Compound & Symmetry & Method & Magnetic moment per atom [μB per atom] \\
\hline
CsTlTi4V6O24 & R-3 & HSE & 0.00 \\
Zn2Si2SbAs3 & C2, monoclinic & r²SCAN & 0.00 \\